Computed values

rhombohedral ZrTiFeAl3 in R3m, rhombohedral / PBEsol / density of states within about 0.4 eV of the Fermi level 1.010 states/eV per atom / spin polarisation near the Fermi level -7.12 % / highest zone-centre vibration of the computed cell 507.0 cm⁻¹ / largest spin moment on one atom 1.558 μB / energy of mixing from Zr2FeAl3 and Ti2FeAl3 in the R-3m structure 7.254 meV/atom
trigonal ordered CdSe0.5Te0.5 in P3m1, trigonal / LDA (remark: without LO-TO splitting) / highest zone-center phonon 183 cm⁻¹
orthorhombic LaZnAl in Imm2, orthorhombic, -2% isotropic strain within the (001) plane / r2SCAN / density of states within about 0.2 eV of the Fermi level 0.503 states/eV per atom / energy relative to the unstrained cell 7.240 meV/atom / mean in-plane stress, positive in tension -2.466 GPa
CrB-type YCo in Cmcm / r2SCAN / volume 20.1 Å³ per atom
orthorhombic SiO2 in C2221, orthorhombic, +1.5% [001] uniaxial strain / r2SCAN / energy relative to the unstrained cell 0.501 meV/atom / uniaxial stress, positive in tension 0.692 GPa
orthorhombic HfZn5 in Cmmm, orthorhombic / PBEsol / lowest optical phonon at the zone centre (negative if imaginary) 91.80 cm⁻¹
monoclinic N2S3O2 in C2/c, monoclinic, P = 2 GPa / r2SCAN+D3(BJ) / volume 15.1 Å³ per atom
Ga5P4As in I-4m2 / PBEsol / elastic constant C13 57.77 GPa / elastic constant C33 129.1 GPa / elastic constant C44 64.34 GPa / Poisson's ratio (Hill average) 0.242 / Vickers hardness (empirical estimate) 7.691 GPa / longitudinal speed of sound in a polycrystal 5.820 km/s
Ruddlesden-Popper Ba2ZrO4, P = 3 GPa / B3LYP / computed smallest direct gap 5.189 eV
monoclinic LiTe2S in Cm, monoclinic / PET-MAD-S 1.6 (machine-learned potential) / lowest optical phonon at the zone centre (negative if imaginary) -79.27 cm⁻¹
cubic Cd6Si2N in Fm-3m, cubic / PBEsol / volume 18.8 Å³ per atom
CuGe4S2Se3 in R3m / HSE06 / density of states within about 0.2 eV of the Fermi level 0.227 states/eV per atom
hexagonal Mo3Rh in P63/mmc, hexagonal / r2SCAN+SOC / density of states within about 0.2 eV of the Fermi level 1.168 states/eV per atom
YNi2GeSb in I4mm / r2SCAN / computed band gap 0.00 eV
triclinic Ta8ZrNb in P-1, triclinic / LDA / density of states within about 0.4 eV of the Fermi level 1.434 states/eV per atom
tetragonal CsNaCdS2 in I-4m2, tetragonal / PBEsol / bulk modulus 24 GPa